DFT results

Crystal & Symmetry & Case & Method & Remark & Result & measured \\
\hline
Pt4CuAl10 & I4/mmm & neutral Pt vacancy (site 1 of 2), 30-atom cell & DFT (PBE) & - & average outward displacement of the defect's nearest neighbors -0.050 Å; maximum host-atom displacement 0.077 Å & - \\
rhombohedral LuYSe₂F₂ & R3̄m & - & PET-MAD-S 1.6 (machine-learned potential) & - & K$_0$ 73 GPa & - \\
9R-zinc monosulfide(11-20) slab & - & slab thickness = 7.5 Å & DFT-LDA & - & calculated band-gap energy 2.6 eV & bulk ZnS (cubic, F-43m): band gap = 3.68 eV (298 K) \\
CoNi$_2$ intermetallic & #164 & - & DFT (PBEsol) & - & total magnetic moment per atom 1.0 Bohr magnetons per atom & - \\
MgCuAl$_2$ intermetallic & - & slab model of the (001) surface, thickness: approx. 11 Å & DFT-LDA & doubtful & N(E) within ~0.2 eV of E$_F$ 0.463 states/eV per atom & - \\
platinum nickel silicide PtNiSi$_2$ & #99 & - & DFT (PBE) & - & N(E) within ~0.2 eV of E$_F$ 0.258 states/eV per atom; Fermi-surface average of v$_F$ 5.710 10⁵ m/s & - \\
MnFeTe2 & P-3m1 & (10-10) surface, 7.2 Å film & DFT-LDA & - & largest atomic spin magnetic moment 3.709 μ_B & - \\
AuLaO2 & P63/mmc & Mg substituting for La, 1 in 8 & DFT (PBEsol) & - & energy of substitution 4.8 eV & - \\
Na$_2$NbSbO$_6$ & #146 & - & r2SCAN meta-GGA & doubtful: it includes the strain energy of another functional's geometry & enthalpy of formation -2.2 eV per atom & - \\
BaCo2As2 & I4/mmm & (101) surface, 7.3 Å film & DFT (PBE) & doubtful & total magnetic moment per atom 0.0 Bohr magnetons per atom & - \\
NaLiSb$_2$Se$_4$(010) slab & #8 & slab thickness = 11.5 Å & DFT-LDA & - & VBM depth below vacuum 5.0 eV & - \\
ditantalum pentoxide(010) slab & #59 & slab thickness = 13.0 Å & DFT (PBEsol) & - & calculated band-gap energy 0.9 eV & bulk Ta2O5 (orthorhombic): band gap = 4.1 eV \\
Ge$_2$SeTe & #11 & two-dimensional (2D) nanosheet, 1L & r²SCAN+rVV10 & - & calculated band-gap energy 1.2 eV & - \\
Pt$_2$GeSi(100) slab & #31 & slab thickness = 3.6 Å & PW91 & doubtful: it includes the strain energy of another functional's geometry & E$_{surf}$ 0.9 J m⁻² & - \\
SnPb$_3$Se$_2$S$_2$ & #25 & - & DFT (PBEsol) & - & enthalpy of formation -0.5 eV per atom & - \\
NiAs-type titanium monoarsenide & - & substitutional cobalt on the titanium site (CoTi), doped at 1 in 18, biaxially strained by -0.8% in the (0001) plane & PET-OMat-S (machine-learned potential) & - & energy of substitution 2.0 eV & - \\